Task: estimate the HSE12s result for ZrSi2 [Cmcm].
Answer: density of states within about 0.2 eV of the Fermi level 0.218 states/eV per atom

Q: What does DFT-HSE06 give for LaPtAs (lanthanum platinum arsenide) [I4_1md]?
A: The density of states within about 0.2 eV of the Fermi level is 0.328 states/eV per atom.

Task: estimate the DFT-HSE06 result for ScNi [Pm-3m].
Answer: density of states within about 0.2 eV of the Fermi level 0.477 states/eV per atom and mean Fermi velocity 8.432 10⁵ m/s

Task: estimate the DFT-PBEsol result for Ge4C [C2/m].
Answer: density of states within about 0.2 eV of the Fermi level 0.074 states/eV per atom, shear modulus (Hill average) 65.16 GPa, Young's modulus (Hill average) 158.2 GPa, Poisson's ratio (Hill average) 0.214, Vickers hardness (empirical estimate) 9.840 GPa and longitudinal speed of sound in a polycrystal 5.655 km/s

Task: estimate the DFT-HSE06 result for Ti5Mo [Cmmm].
Answer: density of states within about 0.2 eV of the Fermi level 0.688 states/eV per atom

Q: What does rVV10 give for SrPdZnGa2 intermetallic [I-4m2]?
A: The density of states within about 0.2 eV of the Fermi level is 0.482 states/eV per atom.

Task: estimate the WC result for Sr2CuO3 (strontium copper oxide) [Immm] (+2% [001] uniaxial strain).
Answer: density of states within about 0.2 eV of the Fermi level 0.124 states/eV per atom

Q: What does LAK give for B2Al2N3As [Pmm2]?
A: The density of states within about 0.2 eV of the Fermi level is 0.174 states/eV per atom.

Q: What does DFT-r2SCAN give for Sc2MgSi2 (scandium magnesium silicide) [P4/mbm] (remark: doubtful)?
A: The density of states within about 0.2 eV of the Fermi level is 0.314 states/eV per atom.

Q: What does PBEsol+SOC give for GdSnN (gadolinium tin nitride) [P4/nmm]?
A: The density of states within about 0.2 eV of the Fermi level is 0.477 states/eV per atom, the largest spin moment on one atom is 6.657 μB and the largest orbital moment on one atom, in size is 0.012 μB.

Task: estimate the BEEF-vdW result for ZrWAlC (zirconium tungsten aluminum carbide) [P-3m1].
Answer: density of states within about 0.2 eV of the Fermi level 0.369 states/eV per atom

Task: estimate the vdW-DF-cx result for IrPd3 intermetallic [Pm-3m].
Answer: density of states within about 0.2 eV of the Fermi level 1.444 states/eV per atom and mean Fermi velocity 3.556 10⁵ m/s

Q: What does rev-vdW-DF2 give for Hf2SSe2Te [P3m1] (+1.5% [11-20] uniaxial strain)?
A: The density of states within about 0.2 eV of the Fermi level is 0.211 states/eV per atom, the energy relative to the unstrained cell is 1.678 meV/atom and the uniaxial stress, positive in tension is 1.430 GPa.

Q: What does DFT-r2SCAN give for Mg4RhPd2Au intermetallic [R-3m] (-1% [0001] uniaxial strain)?
A: The density of states within about 0.2 eV of the Fermi level is 0.401 states/eV per atom, the energy relative to the unstrained cell is 0.828 meV/atom and the uniaxial stress, positive in tension is -1.714 GPa.

Q: What does DFT-PBEsol give for ordered PbGe0.4Si0.6 [Imm2]?
A: The density of states within about 0.2 eV of the Fermi level is 0.376 states/eV per atom.

Task: estimate the DFT-PBEsol result for ScZrSi2Bi2 [P4mm].
Answer: density of states within about 0.2 eV of the Fermi level 0.462 states/eV per atom, shear modulus (Hill average) 64.76 GPa, Young's modulus (Hill average) 155.8 GPa, elastic constant C11 163.8 GPa, elastic constant C12 54.88 GPa and elastic constant C13 54.28 GPa

Q: What does DFT-r2SCAN give for Zr2AuGa intermetallic [Cmmm]?
A: The density of states within about 0.2 eV of the Fermi level is 0.729 states/eV per atom, the mean Fermi velocity is 4.577 10⁵ m/s, the Drude plasma energy (mean over directions) is 5.138 eV and the resistivity times mean free path, ρλ (mean over directions) is 10.71 10⁻¹⁶ Ω m².

Task: estimate the WC result for BePb2SSe2 [P-3m1].
Answer: density of states within about 0.2 eV of the Fermi level 0.063 states/eV per atom

Q: What does PBEsol+SOC give for Mn6InGaC2 (manganese indium gallium carbide) [Fm-3m] (-2% [001] uniaxial strain)?
A: The density of states within about 0.2 eV of the Fermi level is 1.210 states/eV per atom, the largest spin moment on one atom is 2.490 μB and the largest orbital moment on one atom, in size is 0.046 μB.

Task: estimate the HISS+SOC result for ordered PtSi0.75Ge0.25 [Pm] (ε = -3% along [001], all other strain components zero).
Answer: density of states within about 0.2 eV of the Fermi level 0.185 states/eV per atom, energy relative to the unstrained cell 13.93 meV/atom and uniaxial stress, positive in tension -10.38 GPa

Task: estimate the DFT-HSE06 result for TiNiSb (titanium nickel antimonide) [P6_3mc].
Answer: density of states within about 0.2 eV of the Fermi level 0.246 states/eV per atom

Q: What does vdW-DF3-opt2 give for InB3Sb2As2 [Amm2]?
A: The density of states within about 0.2 eV of the Fermi level is 0.184 states/eV per atom.

Q: What does DFT-r2SCAN give for Mn3Fe2 intermetallic [P4/mmm] (remark: doubtful: it relaxed to a cell whose proportions differ from the given one's by over 8%)?
A: The density of states within about 0.2 eV of the Fermi level is 0.786 states/eV per atom, the spin polarisation near the Fermi level is -55.36 %, the elastic constant C11 is 122.3 GPa, the elastic constant C12 is 132.3 GPa, the elastic constant C13 is 74.07 GPa and the elastic constant C33 is 180.7 GPa.

Task: estimate the DFT-HSE06 result for BaMnSnSb [Cmcm].
Answer: density of states within about 0.2 eV of the Fermi level 0.264 states/eV per atom, spin polarisation near the Fermi level 0.32 % and largest spin moment on one atom 4.531 μB